Computed values

- BaPbRu2O6 in P3m1: SG4 (remark: doubtful: the cell and its end members may not have kept one structure) energy of mixing from BaRuO3 and PbRuO3 in the P63mc structure 5.648 meV/atom